Calculated properties

crystal  symmetry  case  method  remark  surface energy σ [J/m^2]
CaY$_2$Cu (110) surface  P4/mmm  9.9 Å film  PBEsol  -  0.83
Y$_3$Ag$_2$Si$_4$ (010) surface  C2/m  4.2 Å film  HSE12s+SOC  doubtful: it includes the strain energy of another functional's geometry  1.14
Fe$_5$Co$_3$Pd$_2$ (110) surface  P4/mmm  7.7 Å film  PET-OMat-S (machine-learned potential)  -  2.08
Rb$_2$TeCl$_2$Br$_4$ (101) surface  I4/m  12.2 Å film  HSE06  doubtful: the cells may differ in a second way, such as a distortion that only some of them made, so their differences needn't come from the stated change  0.03
AgF  P63/mmc  (10-10) surface, 10.6 Å film  r2SCAN+SOC  -  0.45
Pd3Sb2  Ibam  (010) surface, 10.9 Å film  r²SCAN  -  0.62
Ti5Ru6Sb  Immm  (001) surface, 13.0 Å film  HSE06  doubtful: it includes the strain energy of another functional's geometry  3.08
Ba$_2$In$_2$Bi$_2$P (010) surface  C2/m  10.8 Å film  PBEsol  -  0.62
SrCuMnTe$_3$ (010) surface  P2$_1$/m  8.3 Å film  PBEsol  -  0.42
Rh$_3$Si (101) surface  I4/mcm  10.8 Å film  r2SCAN+SOC  -  2.08
NbNi$_4$ (001) surface  Imma  12.2 Å film  PBEsol  -  2.57
RbBeCl$_3$ (010) surface  Cmc2$_1$  13.7 Å film  HSE06  -  0.10
Zr$_2$TiGeO$_8$ (010) surface  Cmmm  10.0 Å film  PBEsol  -  1.01
CsK$_2$At$_3$ (10$\bar{1}$0) surface  P$\bar{3}$m1  9.0 Å film  r2SCAN+rVV10  -  0.32
VNbO4  I41/a  (001) surface, 12.6 Å film  HSE06  doubtful: it includes the strain energy of another functional's geometry  0.29
BaCa2Mg  P4/mmm  (110) surface, 8.3 Å film  HSE06  doubtful: it includes the strain energy of another functional's geometry  0.39